Simulation summary

Crystal	Symmetry	System	Theory	Remark	Result
HfSiO₄	R3̄m, #166	-0.75% biaxial strain parallel to (0001)	PET-MAD-S 1.6 (machine-learned potential)	-	energy relative to the unstrained structure 0.991 meV per atom; ⟨σ_∥⟩ (tension positive) -0.927 GPa
BaSrTa₂O₆	P4/mmm, #123	-0.8% uniaxial deformation along [100]	PBEsol	-	energy relative to the unstrained structure 0.872 meV per atom; uniaxial stress (tension positive) -2.560 GPa
HfZrTi₂O₈	Pmm2, #25	+2.4% uniaxial deformation along [001]	MACE-MPA-0+D3(BJ) (machine-learned potential)	-	energy relative to the unstrained structure 2.819 meV per atom; uniaxial stress (tension positive) 2.932 GPa
TiNb₂CN₂	I4mm, #107	+2.25% shear deformation between [001] and [100]	PET-OMat-S (machine-learned potential)	-	energy relative to the unstrained structure 1.884 meV per atom; shearing stress (τ) 2.521 GPa
GaN	-	(0001) biaxial strain, ε_∥ = +4.5%, ε_⊥ = 0	r2SCAN	-	energy relative to the unstrained structure 63.92 meV per atom; ⟨σ_∥⟩ (tension positive) 18.02 GPa
TiWO5	Pmc21	+2% biaxial strain in the (001) plane, other dimensions held	PBE	-	energy relative to the unstrained structure 1.580 meV per atom; ⟨σ_∥⟩ (tension positive) 1.020 GPa
Mn2ZnTe3	P-3m1	-1.5% uniaxial strain along [0001]	MACE-MPA-0 (machine-learned potential)	-	energy relative to the unstrained structure 0.942 meV per atom; uniaxial stress (tension positive) -0.827 GPa
alpha-Li₂O	-	-1.6% biaxial strain parallel to (111)	rigid-ion Morse (force field)	-	energy relative to the unstrained structure 3.241 meV per atom; ⟨σ_∥⟩ (tension positive) -4.038 GPa
tetragonal YOCl	P4/nmm	+3.38% shear strain between [001] and [100]	PBE	-	energy relative to the unstrained structure 1.415 meV per atom; shearing stress (τ) 0.778 GPa
Ga₂NP	Cm, #8	-1% uniaxial deformation along [100]	PET-OMat-S (machine-learned potential)	-	energy relative to the unstrained structure 0.851 meV per atom; uniaxial stress (tension positive) -1.710 GPa
BaYCu₂O₅	P4/mmm, #123	-0.75% biaxial strain parallel to (001)	PBE	doubtful	energy relative to the unstrained structure 1.598 meV per atom
Ba2LiScO4	P4/mmm	+1% biaxial strain in the (001) plane, other dimensions held	MACE-MPA-0 (machine-learned potential)	-	energy relative to the unstrained structure 2.014 meV per atom; ⟨σ_∥⟩ (tension positive) 1.779 GPa
InAl2As2Sb	Imm2	+1.6% uniaxial strain along [010], other dimensions held	LDA	-	energy relative to the unstrained structure 2.380 meV per atom; uniaxial stress (tension positive) 1.807 GPa
CdHgSTe	R3m, #160	+0.75% shear deformation between [11̄00] and [0001]	Stillinger-Weber (force field)	-	energy relative to the unstrained structure 0.102 meV per atom; shearing stress (τ) 0.145 GPa
briartite (Cu₂FeGeS₄)	-	-1.6% uniaxial deformation along [001]	SevenNet-0 (machine-learned potential)	not the ground state	energy relative to the unstrained structure 0.569 meV per atom; uniaxial stress (tension positive) -0.594 GPa
Bi₂Sb₂STe₅	Pm, #6	under uniaxial strain of +4.5% in the [100] direction, other dimensions fixed	PBE+D3(BJ)	-	energy relative to the unstrained structure 13.25 meV per atom; uniaxial stress (tension positive) 2.832 GPa
hcp Ag	P6₃/mmc, #194	-1.5% biaxial strain parallel to (112̄0)	EAM (force field)	-	energy relative to the unstrained structure 3.554 meV per atom; ⟨σ_∥⟩ (tension positive) -2.153 GPa
MgGeN₂	P3m1, #156	-1.5% biaxial strain parallel to (0001)	LDA	-	energy relative to the unstrained structure 5.568 meV per atom; ⟨σ_∥⟩ (tension positive) -5.327 GPa
Hf2AlTiC4	Pmmm	-0.5% uniaxial strain along [100]	PET-OMAD-S (machine-learned potential)	-	energy relative to the unstrained structure 0.339 meV per atom; uniaxial stress (tension positive) -1.919 GPa
Sn4S5Se3	-	sheet, -0.5% uniaxial strain in its plane, at right angles to a shortest lattice vector	PET-OMAD-S (machine-learned potential)	-	energy relative to the unstrained structure 0.185 meV per atom; uniaxial stress as force per unit width (positive for tension) -0.304 N/m
Li₃Fe₃NbO₈	R3̄m, #166	+1.5% uniaxial deformation along [0001]	PET-OMat-S (machine-learned potential)	-	energy relative to the unstrained structure 0.937 meV per atom; uniaxial stress (tension positive) 1.871 GPa
ZnHgSeTe	Pmm2	-1% biaxial strain in the (100) plane	PBE+D3	-	energy relative to the unstrained structure 1.597 meV per atom; ⟨σ_∥⟩ (tension positive) -0.759 GPa
GeSiAs₂O	Cc, #9	(100) biaxial strain, ε_∥ = -3.6%, ε_⊥ = 0	PET-MAD-S 1.6 (machine-learned potential)	-	energy relative to the unstrained structure 10.60 meV per atom; ⟨σ_∥⟩ (tension positive) -2.481 GPa
ZnCu2	I4/mmm	+2% biaxial strain in the (001) plane, other dimensions held	PET-MAD-S 1.6 (machine-learned potential)	-	energy relative to the unstrained structure 7.040 meV per atom; ⟨σ_∥⟩ (tension positive) 4.426 GPa
Ge₂SiC	Pmm2, #25	+2% uniaxial deformation along [010]	PET-MAD-S 1.6 (machine-learned potential)	doubtful: it relaxed to a cell whose proportions differ from the given one's by over 8%	energy relative to the unstrained structure 3.047 meV per atom; uniaxial stress (tension positive) 2.912 GPa
In₂Ga₃P₄As	Imm2, #44	-0.8% biaxial strain parallel to (010)	GFN1-xTB (tight binding)	-	energy relative to the unstrained structure 1.239 meV per atom; ⟨σ_∥⟩ (tension positive) -1.054 GPa
SnGeSi₂O₈	Cmm2, #35	-0.8% biaxial strain parallel to (100)	SevenNet-l3i5 (machine-learned potential)	-	energy relative to the unstrained structure 2.343 meV per atom; ⟨σ_∥⟩ (tension positive) -5.011 GPa
Sc3Al2N5	C2/m	-1.5% biaxial strain in the (100) plane	PET-OMAD-S (machine-learned potential)	-	energy relative to the unstrained structure 6.907 meV per atom; ⟨σ_∥⟩ (tension positive) -7.484 GPa
Ba₂SrTi₃O₉	Cm, #8	-1% biaxial strain parallel to (001)	MACE-MPA-0+D3(BJ) (machine-learned potential)	-	energy relative to the unstrained structure 2.490 meV per atom; ⟨σ_∥⟩ (tension positive) -3.216 GPa
Zr₃N₂O₃	Cmcm, #63	+1.2% biaxial strain parallel to (001)	SevenNet-0 (machine-learned potential)	-	energy relative to the unstrained structure 3.812 meV per atom; ⟨σ_∥⟩ (tension positive) 3.405 GPa
Ta₂NbN₃	P6̄, #174	+1% biaxial strain parallel to (101̄0)	PET-OMAD-S (machine-learned potential)	-	energy relative to the unstrained structure 3.681 meV per atom; ⟨σ_∥⟩ (tension positive) 5.258 GPa
NbMoRuCo	Pmmm, #47	-2.4% biaxial strain parallel to (001)	PBE	doubtful	energy relative to the unstrained structure 13.65 meV per atom